Relaxed structures from a DFT study of a Ga vacancy near the interface of Si3N4 on the polar faces of Al0.25Ga0.75N

They can include metastable forms and reference structures, such as a clean host or a free molecule. Learned potentials proposed many of the starting structures, and made any amorphous part.

A periodic cell (Al20Ga54H21N146Si50, charge -1, net moment 2 μB), relaxed in r2SCAN:
291
Lattice="11.4786 0 0 -0.4415 11.4701 0 -0.3003 -0.2072 23.7841" pbc="T T T"
H 7.276 10.317 0.013
N 10.198 1.2 0.471
N 0.042 6.631 0.535
N 9.174 4.408 0.675
N 6.99 1.978 0.773
N 3.832 2.713 0.832
N 0.751 3.52 0.834
N 6.091 5.025 0.765
N 2.125 8.897 0.835
N 10.562 9.68 0.814
N 4.304 11.078 0.772
N 1.636 0.415 0.933
N 3.102 5.804 0.929
N 8.304 7.37 0.911
N 5.243 8.041 0.903
N 7.469 10.421 0.999
Ga 8.74 2.496 1.245
Ga 10.14 7.857 1.331
Al 9.25 10.966 1.314
Ga 6.538 0.276 1.424
Ga 3.357 0.892 1.439
Al 0.406 1.676 1.354
Ga 5.69 3.185 1.399
Ga 10.952 4.87 1.399
Ga 7.836 5.572 1.445
Al 4.762 6.267 1.448
Ga 1.793 7.046 1.374
Al 0.839 10.188 1.411
Ga 2.581 4.098 1.456
Ga 6.987 8.631 1.54
Ga 3.901 9.329 1.493
N 8.79 2.508 3.248
N 9.228 10.933 3.228
N 0.358 1.748 3.268
N 10.965 4.84 3.306
N 10.103 7.838 3.285
N 0.86 10.073 3.318
N 6.526 0.202 3.367
N 3.487 0.95 3.382
N 5.661 3.316 3.352
N 2.576 4.053 3.399
N 7.824 5.543 3.362
N 4.822 6.324 3.364
N 1.736 7.108 3.365
N 6.947 8.61 3.444
N 3.896 9.317 3.415
Ga 1.682 0.438 3.933
Ga 10.098 1.235 3.949
Ga 6.997 2.009 3.938
Al 3.041 5.824 3.932
Ga 10.547 9.643 3.937
Ga 3.9 2.75 3.994
Ga 0.805 3.512 3.97
Ga 9.201 4.281 3.953
Al 6.086 5.053 3.975
Ga -0.034 6.604 3.994
Ga 8.332 7.339 3.98
Al 5.215 8.074 4.015
Al 2.135 8.853 3.998
Ga 7.456 10.43 3.974
Ga 4.343 11.139 4.038
N 2.998 5.836 5.847
N 1.689 0.448 5.899
N 10.096 1.216 5.897
N 6.985 1.951 5.901
N 3.891 2.743 5.931
N 0.775 3.533 5.916
N 9.252 4.29 5.892
N 6.104 5.036 5.853
N -0.031 6.55 5.934
N 8.336 7.353 5.906
N 5.189 8.123 5.888
N 2.161 8.849 5.894
N 10.534 9.64 5.882
N 7.423 10.451 5.919
N 4.367 11.123 5.984
Al 6.547 0.205 6.539
Ga 8.762 2.492 6.521
Ga 5.667 3.255 6.542
Ga 2.565 4.047 6.538
Al 10.982 4.793 6.528
Ga 7.874 5.551 6.505
Ga 4.774 6.314 6.529
Al 1.72 7.089 6.5
Ga 6.978 8.635 6.515
Al 3.891 9.357 6.532
Ga 3.449 0.956 6.573
Ga 0.382 1.731 6.574
Ga 10.112 7.859 6.552
Ga 0.823 10.131 6.573
Ga 9.213 10.902 6.562
N 6.532 0.21 8.438
N 10.988 4.769 8.405
N 7.829 5.536 8.423
N 1.736 7.093 8.37
N 6.943 8.625 8.44
N 3.919 9.323 8.416
N 3.412 0.99 8.531
N 0.414 1.687 8.539
N 8.755 2.486 8.456
N 5.625 3.275 8.493
N 2.605 4 8.492
N 4.833 6.308 8.477
N 10.107 7.887 8.478
N 0.829 10.171 8.543
N 9.217 10.891 8.511
Ga 9.203 4.307 9.032
Al 5.228 8.085 9.041
Ga 10.083 1.218 9.123
Ga 6.979 1.991 9.098
Al 3.891 2.749 9.109
Al 6.115 5.027 9.061
Ga 3.017 5.816 9.107
Ga -0.036 6.589 9.084
Ga 8.322 7.35 9.078
Ga 2.149 8.84 9.126
Ga 7.426 10.395 9.093
Ga 4.304 11.124 9.071
Al 1.706 0.434 9.185
Ga 0.83 3.515 9.158
Ga 10.54 9.624 9.238
N 9.196 4.303 10.95
N 6.131 4.971 10.949
N 0.123 6.521 10.919
N 8.224 7.355 10.919
N 5.186 8.095 10.92
N 3.896 2.749 11.007
N 3.017 5.831 11.048
N 4.253 11.047 11.013
N 1.685 0.436 11.114
N 10.055 1.3 11.065
N 7.034 1.974 11.07
N 2.182 8.8 11.094
N 7.414 10.418 11.052
N 0.818 3.456 11.152
N 10.603 9.962 11.229
Ga 10.967 4.897 11.506
Ga 6.993 8.581 11.549
Ga 6.453 0.165 11.587
Al 8.779 2.593 11.58
Ga 5.663 3.227 11.623
Ga 7.881 5.647 11.556
Ga 4.818 6.269 11.551
Al 3.924 9.261 11.61
Ga 3.474 0.966 11.712
Al 0.344 1.689 11.67
Al 1.674 7.045 11.668
Ga 2.595 4.062 11.771
Ga 9.076 11.049 11.795
Ga 0.968 10.082 11.912
H 0.203 1.483 13.249
H 3.757 1.138 13.302
N 6.082 0.013 13.423
N 8.93 2.966 13.392
N 10.78 5.235 13.446
N 8.087 5.804 13.487
N 5.022 6.117 13.461
N 10.004 7.929 13.539
N 6.96 8.323 13.46
N 1.424 7.144 13.558
N 4.057 8.698 13.571
N 5.57 3.147 13.728
N 2.957 4.278 13.655
N 9.007 0.014 13.813
N 1.582 9.828 13.838
H 6.545 3.391 13.936
H -0.016 4.582 13.86
Si 9.146 4.595 13.926
Si 8.385 7.449 13.943
Si 5.49 7.629 14.043
H 4.263 9.634 13.957
Si -0.197 6.862 14.068
Si 4.558 4.665 14.205
H 0.433 2.668 14.274
Si 2.394 8.338 14.322
Si 5.578 1.351 14.432
H 9.309 10.987 14.355
Si 6.942 11.198 14.484
Si 8.82 1.743 14.569
N 0.547 3.4 14.99
N 7.241 1.398 15.145
Si 2.171 3.906 15.109
Si 0.897 10.611 15.117
N 1.521 0.815 15.38
N 10.67 10.655 15.536
N 9.198 4.338 15.598
N 3.363 2.744 15.713
N 8.485 7.899 15.677
N 4.647 0.467 15.775
N 10.085 1.849 15.771
N -0.373 6.819 15.847
N 5.695 7.662 15.761
N 6.582 10.194 15.792
N 4.709 4.841 15.944
Si 10.612 3.473 16.012
N 2.811 8.052 16.021
Si -0.108 0.82 16.129
Si 3.018 1.184 16.147
H 9.055 5.138 16.2
N 1.952 5.258 16.243
Si 7.043 8.605 16.276
Si 9.812 7.601 16.724
Si 4.536 3.352 16.835
Si 4.379 7.936 16.755
N 1.287 10.037 16.761
Si 5.262 10.873 16.777
H 6.414 2.067 16.914
Si 3.444 5.401 17.049
Si 0.501 5.771 16.985
Si -0.365 10.212 17.155
N 4.248 9.583 17.398
N 11.072 4.223 17.456
Si 2.511 9.17 17.452
N 5.695 2.373 17.579
H 6.808 6.053 17.68
N 2.592 1.358 17.796
N 10.301 8.926 17.79
N -0.149 0.329 17.861
N 9.396 6.45 17.922
N 6.857 0.13 18.032
N 4.058 6.704 17.955
N 7.093 8.774 17.998
N 3.493 4.013 18.056
H 2.029 0.624 18.198
N 0.607 6.755 18.433
H 8.757 2.144 18.479
Si 7.929 6.001 18.632
Si 7.375 10.366 18.729
Si 2.667 2.742 18.792
Si 10.062 3.895 18.894
Si 5.922 1.286 19.005
N 9.64 2.215 18.979
N 8.353 4.439 19.185
Si 10.566 6.52 19.207
N 2.108 8.852 19.192
Si 10.359 0.693 19.275
N 8.978 10.678 19.362
Si 10.111 9.301 19.491
Si 6.503 8.131 19.561
Si 4.272 6.283 19.672
N 4.979 -0.05 19.809
N 1.288 3.033 19.819
Si 1.602 7.272 19.79
N 10.925 4.987 19.923
N 3.799 2.316 19.99
N 5.423 4.911 20.02
N 2.561 5.865 20.128
N 7.499 6.867 20.09
N 4.896 7.93 20.123
N 6.397 2.488 20.226
N 9.901 7.774 20.163
N 6.639 9.759 20.166
Si 7.109 4.058 20.287
N 2.141 0.323 20.367
Si 1.718 10.067 20.434
Si 1.118 4.659 20.464
N -0.029 9.893 20.451
Si 3.773 0.751 20.65
Si 4.893 3.379 20.611
Si 4.783 9.744 20.652
Si 1.125 1.602 20.906
N 10.985 0.941 20.996
H -0.389 10.708 20.965
Si 8.695 7.376 21.314
N 0.704 7.373 21.415
H 0.161 8.236 21.373
N 3.14 9.881 21.528
Si 7.261 10.097 21.766
N 8.367 0.286 22.012
N 7.349 4.328 22.029
N 0.769 4.831 22.178
N 9.546 6.033 22.211
N 8.208 8.75 22.167
N 4.073 0.945 22.329
N 4.51 3.651 22.269
N 5.532 10.153 22.256
H 7.565 0.825 22.364
Si 9.807 1.259 22.375
N 1.668 2.301 22.392
N 10.107 3.039 22.375
H 5.474 6.144 22.395
Si -0.164 6.246 22.5
Si 8.957 4.408 22.686
Si 5.766 4.753 22.798
Si 4.05 10.831 22.809
Si 3.423 2.416 22.897
Si 0.37 3.353 22.896
H 1.899 8.67 23.597
H 10.21 9.45 23.574
H 7.947 7.319 23.684
H 4.972 7.892 23.666

A periodic cell (Al20Ga54H21N146Si50, net moment 3 μB), relaxed in r2SCAN:
291
Lattice="11.4786 0 0 -0.4415 11.4701 0 -0.3003 -0.2072 23.7841" pbc="T T T"
H 7.273 10.314 0.017
N 10.197 1.2 0.473
N 0.042 6.631 0.538
N 9.174 4.408 0.678
N 6.99 1.978 0.779
N 3.833 2.714 0.835
N 0.751 3.521 0.836
N 6.091 5.026 0.768
N 2.125 8.897 0.837
N 10.562 9.68 0.817
N 4.304 11.079 0.775
N 1.636 0.415 0.939
N 3.101 5.803 0.939
N 8.303 7.37 0.916
N 5.243 8.041 0.907
N 7.468 10.42 1.002
Ga 8.741 2.495 1.241
Ga 10.14 7.856 1.329
Al 9.25 10.966 1.311
Ga 6.537 0.276 1.423
Ga 3.358 0.892 1.437
Al 0.405 1.677 1.353
Ga 5.689 3.186 1.397
Ga 10.952 4.871 1.398
Ga 7.836 5.571 1.445
Al 4.762 6.267 1.448
Ga 1.792 7.047 1.373
Al 0.839 10.187 1.41
Ga 2.579 4.096 1.456
Ga 6.987 8.63 1.542
Ga 3.901 9.329 1.493
N 8.789 2.508 3.249
N 9.227 10.932 3.229
N 0.357 1.748 3.269
N 10.964 4.84 3.308
N 10.102 7.838 3.289
N 0.859 10.072 3.321
N 6.526 0.201 3.369
N 3.488 0.949 3.384
N 5.66 3.315 3.355
N 2.575 4.052 3.402
N 7.824 5.542 3.367
N 4.822 6.325 3.369
N 1.735 7.108 3.369
N 6.947 8.609 3.45
N 3.895 9.316 3.418
Ga 1.682 0.439 3.924
Ga 10.097 1.235 3.943
Ga 6.996 2.008 3.931
Ga 9.201 4.279 3.947
Al 3.04 5.824 3.926
Ga 10.546 9.644 3.93
Ga 3.9 2.749 3.989
Ga 0.804 3.511 3.965
Al 6.084 5.051 3.971
Ga -0.034 6.604 3.99
Ga 8.332 7.338 3.976
Al 5.214 8.073 4.012
Al 2.135 8.852 3.996
Ga 7.456 10.431 3.969
Ga 4.342 11.139 4.034
N 2.997 5.836 5.849
N 1.689 0.448 5.898
N 10.096 1.215 5.897
N 6.984 1.95 5.901
N 3.89 2.742 5.931
N 0.774 3.533 5.918
N 9.251 4.288 5.894
N 6.101 5.034 5.855
N -0.032 6.549 5.939
N 8.335 7.352 5.912
N 5.188 8.123 5.891
N 2.16 8.847 5.897
N 10.534 9.641 5.882
N 7.423 10.451 5.921
N 4.367 11.122 5.986
Al 6.545 0.205 6.533
Ga 8.76 2.488 6.513
Ga 5.665 3.25 6.534
Ga 2.565 4.045 6.528
Al 10.981 4.791 6.52
Ga 7.871 5.543 6.488
Ga 4.771 6.312 6.52
Al 1.719 7.088 6.493
Ga 10.115 7.863 6.533
Ga 6.974 8.638 6.499
Al 3.889 9.358 6.527
Ga 3.449 0.955 6.566
Ga 0.382 1.729 6.565
Ga 0.825 10.134 6.562
Ga 9.213 10.903 6.553
N 6.534 0.206 8.438
N 10.986 4.771 8.407
N 7.825 5.534 8.419
N 1.728 7.091 8.376
N 6.945 8.622 8.442
N 3.919 9.321 8.417
N 3.413 0.988 8.53
N 0.413 1.686 8.536
N 8.754 2.485 8.454
N 5.625 3.272 8.491
N 2.605 3.999 8.489
N 4.828 6.308 8.478
N 10.107 7.892 8.48
N 0.831 10.171 8.54
N 9.217 10.892 8.509
Ga 9.201 4.298 9.022
Al 6.105 5.022 9.048
Ga 8.325 7.345 8.986
Al 5.224 8.082 9.03
Ga 10.084 1.219 9.116
Ga 6.977 1.99 9.092
Al 3.89 2.747 9.103
Ga 0.834 3.508 9.144
Ga 3.015 5.811 9.097
Ga -0.041 6.586 9.05
Ga 2.149 8.844 9.12
Ga 7.428 10.401 9.087
Ga 4.305 11.125 9.067
Al 1.708 0.436 9.178
Ga 10.547 9.643 9.229
N 9.191 4.299 10.946
N 6.119 4.976 10.944
N 0.098 6.517 10.911
N 8.13 7.31 10.857
N 5.206 8.088 10.919
N 3.893 2.752 11.003
N 2.988 5.837 11.043
N 4.258 11.045 11.011
N 1.685 0.438 11.107
N 10.057 1.301 11.061
N 7.034 1.977 11.067
N 0.817 3.464 11.145
N 2.184 8.801 11.091
N 7.425 10.422 11.054
N 10.606 9.957 11.23
Ga 10.963 4.866 11.518
Ga 6.452 0.172 11.591
Al 8.778 2.582 11.581
Ga 5.655 3.216 11.629
Ga 7.858 5.579 11.578
Ga 4.796 6.268 11.557
Ga 6.97 8.628 11.58
Al 3.927 9.264 11.61
Ga 3.472 0.964 11.714
Al 0.346 1.689 11.665
Al 1.67 7.065 11.681
Ga 2.596 4.058 11.778
Ga 9.088 11.058 11.809
Ga 0.975 10.094 11.919
H 0.208 1.485 13.243
H 3.731 1.127 13.296
N 6.09 0.018 13.426
N 8.935 2.967 13.389
N 10.789 5.233 13.445
N 8.104 5.804 13.475
N 5.026 6.112 13.457
N 9.999 7.907 13.512
N 6.968 8.307 13.456
N 1.418 7.152 13.556
N 4.062 8.697 13.565
N 5.571 3.146 13.726
N 2.956 4.283 13.654
N 9.015 0.014 13.814
N 1.586 9.832 13.836
H 6.546 3.389 13.936
H -0.008 4.579 13.87
Si 9.16 4.589 13.933
Si 8.39 7.445 13.968
Si 5.488 7.624 14.048
H 4.269 9.632 13.957
Si -0.197 6.862 14.081
Si 4.557 4.661 14.211
H 0.438 2.666 14.28
Si 2.396 8.343 14.328
Si 5.589 1.353 14.446
H 9.317 10.991 14.364
Si 6.949 11.204 14.491
Si 8.829 1.746 14.573
N 0.548 3.406 14.987
N 7.251 1.402 15.147
Si 2.173 3.908 15.114
Si 0.9 10.615 15.119
N 1.523 0.818 15.379
N 10.672 10.655 15.534
N 9.202 4.34 15.6
N 3.368 2.747 15.708
N 8.486 7.899 15.682
N 4.653 0.47 15.775
N 10.092 1.851 15.77
N -0.373 6.819 15.849
N 5.699 7.664 15.76
N 6.585 10.194 15.791
N 4.711 4.843 15.944
Si 10.618 3.473 16.02
N 2.815 8.052 16.017
Si -0.104 0.819 16.135
Si 3.02 1.187 16.147
H 9.054 5.133 16.209
N 1.953 5.263 16.241
Si 7.043 8.609 16.286
Si 9.815 7.601 16.735
Si 4.538 3.353 16.84
Si 4.381 7.936 16.757
N 1.289 10.034 16.758
Si 5.266 10.875 16.784
H 6.424 2.077 16.925
Si 0.504 5.77 16.992
Si 3.445 5.403 17.052
Si -0.363 10.211 17.157
N 4.25 9.583 17.394
N 11.076 4.224 17.46
Si 2.513 9.172 17.457
N 5.697 2.375 17.582
H 6.812 6.053 17.682
N 2.593 1.361 17.794
N 10.302 8.927 17.792
N -0.147 0.328 17.861
N 9.398 6.447 17.924
N 6.856 0.131 18.033
N 4.06 6.706 17.954
N 7.094 8.775 18.002
N 3.492 4.014 18.054
H 2.038 0.624 18.201
N 0.608 6.758 18.434
H 8.746 2.148 18.506
Si 7.93 6.001 18.637
Si 7.375 10.369 18.734
Si 2.67 2.743 18.795
Si 10.064 3.895 18.901
Si 5.919 1.287 19.011
N 9.645 2.215 18.977
N 8.356 4.438 19.189
Si 10.568 6.52 19.213
N 2.109 8.854 19.192
Si 10.362 0.694 19.278
N 8.98 10.679 19.361
Si 10.111 9.303 19.496
Si 6.504 8.132 19.568
Si 4.275 6.284 19.676
N 4.98 -0.053 19.81
N 1.293 3.034 19.822
Si 1.604 7.274 19.794
N 10.93 4.988 19.925
N 3.808 2.313 19.984
N 5.425 4.911 20.02
N 2.563 5.866 20.128
N 7.501 6.867 20.093
N 4.897 7.93 20.124
N 6.402 2.488 20.23
N 9.901 7.774 20.165
N 6.641 9.76 20.17
Si 7.111 4.058 20.291
N 2.142 0.324 20.365
Si 1.719 10.069 20.437
Si 1.123 4.66 20.468
N -0.027 9.894 20.452
Si 4.895 3.378 20.614
Si 3.775 0.75 20.651
Si 4.783 9.743 20.656
Si 1.127 1.602 20.909
N 10.987 0.941 20.997
H -0.387 10.708 20.967
Si 8.697 7.376 21.319
N 0.705 7.373 21.415
H 0.163 8.237 21.374
N 3.14 9.882 21.53
Si 7.262 10.098 21.77
N 8.367 0.287 22.013
N 7.349 4.33 22.032
N 0.772 4.832 22.181
N 9.547 6.033 22.214
N 8.209 8.75 22.171
N 4.073 0.946 22.331
N 4.509 3.652 22.27
N 5.532 10.152 22.26
H 7.564 0.829 22.355
Si 9.807 1.26 22.375
N 1.669 2.301 22.395
N 10.108 3.04 22.377
H 5.472 6.146 22.398
Si -0.162 6.246 22.501
Si 8.958 4.408 22.688
Si 5.766 4.755 22.799
Si 4.051 10.831 22.81
Si 3.423 2.416 22.898
Si 0.37 3.353 22.897
H 1.9 8.669 23.6
H 10.209 9.449 23.576
H 7.946 7.319 23.689
H 4.973 7.892 23.671

A periodic cell (Al20Ga54H21N146Si50, charge +1, net moment 4 μB), relaxed in r2SCAN:
291
Lattice="11.4786 0 0 -0.4415 11.4701 0 -0.3003 -0.2072 23.7841" pbc="T T T"
H 7.273 10.31 0.021
N 10.197 1.2 0.474
N 0.041 6.631 0.542
N 9.174 4.408 0.681
N 6.99 1.978 0.783
N 3.832 2.714 0.837
N 0.749 3.521 0.84
N 6.09 5.026 0.77
N 2.125 8.896 0.84
N 10.562 9.678 0.82
N 4.303 11.079 0.778
N 1.635 0.414 0.945
N 3.1 5.803 0.949
N 8.303 7.369 0.921
N 5.244 8.041 0.911
N 7.468 10.419 1.006
Ga 8.741 2.495 1.239
Ga 10.139 7.856 1.331
Al 9.249 10.966 1.31
Ga 6.536 0.275 1.421
Ga 3.358 0.892 1.437
Al 0.404 1.676 1.352
Ga 5.688 3.186 1.396
Ga 10.951 4.871 1.399
Ga 7.835 5.57 1.446
Al 4.763 6.268 1.448
Ga 1.79 7.047 1.373
Al 0.839 10.185 1.41
Ga 2.578 4.095 1.456
Ga 6.987 8.63 1.544
Ga 3.901 9.329 1.492
N 9.228 10.93 3.232
N 0.357 1.747 3.271
N 8.79 2.506 3.251
N 10.965 4.84 3.313
N 10.102 7.836 3.295
N 0.858 10.07 3.324
N 6.526 0.2 3.371
N 3.489 0.947 3.385
N 5.661 3.314 3.356
N 2.575 4.05 3.404
N 7.825 5.542 3.371
N 4.824 6.324 3.372
N 1.734 7.107 3.375
N 3.895 9.315 3.42
N 6.948 8.607 3.455
Ga 1.682 0.437 3.917
Ga 10.097 1.233 3.94
Ga 6.996 2.007 3.925
Ga 9.201 4.277 3.943
Al 3.042 5.822 3.918
Ga 10.546 9.643 3.928
Ga 3.901 2.746 3.984
Ga 0.805 3.509 3.96
Al 6.085 5.049 3.968
Ga -0.033 6.602 3.988
Ga 8.332 7.336 3.974
Al 5.214 8.073 4.01
Al 2.135 8.852 3.993
Ga 7.456 10.43 3.965
Ga 4.343 11.137 4.031
N 3 5.833 5.848
N 1.69 0.445 5.897
N 10.096 1.212 5.898
N 6.986 1.948 5.901
N 3.892 2.739 5.93
N 0.777 3.529 5.918
N 9.252 4.285 5.896
N 6.102 5.032 5.856
N -0.031 6.547 5.949
N 8.336 7.35 5.921
N 5.188 8.121 5.893
N 2.162 8.846 5.899
N 10.534 9.638 5.888
N 7.424 10.45 5.922
N 4.368 11.12 5.987
Al 6.546 0.204 6.528
Ga 8.759 2.484 6.506
Ga 5.666 3.246 6.526
Ga 2.569 4.04 6.517
Al 10.982 4.782 6.507
Ga 7.871 5.538 6.479
Ga 4.774 6.31 6.511
Al 1.727 7.087 6.481
Ga 10.116 7.863 6.524
Ga 6.972 8.64 6.49
Al 3.891 9.358 6.522
Ga 9.212 10.903 6.548
Ga 3.45 0.952 6.559
Ga 0.384 1.724 6.555
Ga 0.828 10.132 6.555
N 6.536 0.204 8.438
N 10.991 4.764 8.405
N 7.826 5.531 8.419
N 1.736 7.087 8.374
N 6.944 8.623 8.44
N 3.919 9.319 8.417
N 3.415 0.985 8.527
N 0.415 1.681 8.533
N 8.756 2.484 8.454
N 5.626 3.269 8.489
N 2.61 3.996 8.485
N 4.832 6.306 8.477
N 10.111 7.888 8.499
N 0.832 10.166 8.541
N 9.218 10.89 8.51
Ga 9.2 4.293 9.009
Al 6.104 5.015 9.039
Ga -0.033 6.577 8.979
Ga 8.316 7.344 8.956
Al 5.223 8.082 9.023
Ga 10.085 1.219 9.109
Ga 6.977 1.988 9.085
Al 3.893 2.741 9.096
Ga 0.845 3.494 9.125
Ga 3.027 5.802 9.084
Ga 2.153 8.845 9.115
Ga 7.428 10.403 9.083
Ga 4.307 11.125 9.06
Al 1.713 0.432 9.17
Ga 10.55 9.655 9.223
N 8.079 7.303 10.836
N 9.195 4.305 10.942
N 6.117 4.969 10.941
N 0.199 6.427 10.868
N 5.201 8.086 10.917
N 3.894 2.747 11
N 2.99 5.826 11.039
N 4.26 11.045 11.008
N 1.685 0.432 11.1
N 10.059 1.306 11.058
N 7.035 1.978 11.065
N 0.831 3.454 11.137
N 2.185 8.801 11.093
N 7.426 10.424 11.055
N 10.607 9.959 11.245
Ga 10.967 4.796 11.528
Ga 6.451 0.177 11.594
Al 8.774 2.58 11.576
Ga 5.653 3.207 11.631
Ga 7.846 5.566 11.57
Ga 4.806 6.266 11.557
Ga 6.95 8.644 11.585
Al 3.93 9.272 11.609
Ga 3.473 0.959 11.713
Al 0.349 1.677 11.662
Al 1.738 7.074 11.71
Ga 2.61 4.043 11.782
Ga 9.083 11.071 11.812
Ga 0.984 10.102 11.926
H 0.209 1.486 13.24
H 3.709 1.12 13.293
N 6.087 0.023 13.427
N 8.933 2.976 13.384
N 10.806 5.227 13.434
N 9.982 7.799 13.422
N 8.138 5.828 13.46
N 5.043 6.111 13.456
N 6.963 8.314 13.456
N 1.42 7.159 13.559
N 4.059 8.7 13.565
N 5.567 3.146 13.723
N 2.956 4.297 13.654
N 9.014 0.02 13.814
N 1.575 9.831 13.839
H 6.544 3.382 13.936
H 0.007 4.569 13.872
Si 9.172 4.588 13.935
Si 8.374 7.467 13.991
H 4.27 9.635 13.956
Si -0.182 6.842 14.099
Si 5.483 7.63 14.056
Si 4.559 4.663 14.216
H 0.442 2.663 14.284
Si 2.398 8.354 14.342
H 9.318 11.005 14.37
Si 5.586 1.355 14.455
Si 6.946 11.211 14.495
Si 8.827 1.753 14.574
N 0.545 3.417 14.977
N 7.25 1.411 15.145
Si 2.174 3.913 15.116
Si 0.899 10.621 15.125
N 1.517 0.824 15.378
N 10.669 10.654 15.532
N 9.208 4.351 15.597
N 3.367 2.751 15.704
N 8.487 7.922 15.683
N 4.649 0.474 15.775
N 10.094 1.857 15.763
N -0.376 6.82 15.849
N 5.698 7.669 15.763
N 6.582 10.2 15.792
N 4.71 4.847 15.944
Si 10.621 3.475 16.024
N 2.813 8.056 16.02
Si -0.11 0.819 16.14
Si 3.016 1.193 16.149
H 9.057 5.138 16.216
N 1.951 5.269 16.238
Si 7.038 8.62 16.298
Si 9.813 7.608 16.744
Si 4.536 3.356 16.843
Si 4.38 7.94 16.765
N 1.288 10.037 16.758
Si 5.263 10.882 16.792
H 6.427 2.085 16.935
Si 0.505 5.77 17.003
Si 3.443 5.407 17.056
Si -0.364 10.213 17.162
N 4.246 9.587 17.393
N 11.077 4.227 17.461
Si 2.51 9.178 17.468
N 5.692 2.378 17.584
H 6.811 6.055 17.682
N 2.587 1.367 17.792
N 10.3 8.93 17.794
N -0.151 0.331 17.86
N 9.396 6.447 17.922
N 6.851 0.136 18.036
N 4.058 6.71 17.956
N 7.091 8.78 18.007
N 3.486 4.016 18.051
H 2.041 0.627 18.205
N 0.605 6.763 18.434
H 8.73 2.153 18.536
Si 7.926 6.002 18.641
Si 7.371 10.375 18.741
Si 2.668 2.745 18.799
Si 10.062 3.897 18.907
Si 5.91 1.29 19.018
N 9.645 2.218 18.974
N 8.355 4.44 19.19
Si 10.565 6.522 19.216
N 2.106 8.857 19.195
Si 10.359 0.697 19.283
N 8.978 10.682 19.361
Si 10.107 9.306 19.503
Si 6.502 8.134 19.575
Si 4.274 6.285 19.683
N 4.976 -0.055 19.812
N 1.294 3.036 19.825
Si 1.602 7.277 19.799
N 10.93 4.991 19.925
N 3.815 2.311 19.978
N 5.423 4.912 20.019
N 2.561 5.868 20.128
N 7.499 6.869 20.095
N 4.894 7.933 20.126
N 6.403 2.49 20.233
N 9.896 7.776 20.165
N 6.639 9.763 20.174
Si 7.11 4.06 20.295
N 2.139 0.328 20.364
Si 1.716 10.072 20.442
Si 1.123 4.662 20.473
N -0.031 9.897 20.455
Si 4.895 3.38 20.617
Si 3.772 0.75 20.654
Si 4.78 9.745 20.662
Si 1.125 1.603 20.912
N 10.985 0.943 20.998
H -0.391 10.712 20.97
Si 8.695 7.377 21.323
N 0.702 7.375 21.415
H 0.16 8.239 21.376
N 3.136 9.884 21.533
Si 7.26 10.101 21.776
N 8.365 0.289 22.014
N 7.347 4.333 22.035
N 0.771 4.834 22.184
N 9.546 6.035 22.216
N 8.207 8.752 22.174
H 7.561 0.834 22.349
N 4.071 0.948 22.332
N 4.506 3.654 22.272
N 5.529 10.153 22.263
Si 9.804 1.261 22.377
N 1.667 2.301 22.397
N 10.107 3.041 22.379
H 5.469 6.148 22.4
Si -0.164 6.247 22.504
Si 8.957 4.41 22.691
Si 5.764 4.757 22.801
Si 4.048 10.833 22.814
Si 3.422 2.417 22.901
Si 0.368 3.354 22.9
H 1.9 8.669 23.602
H 10.209 9.447 23.579
H 7.945 7.318 23.693
H 4.975 7.893 23.674
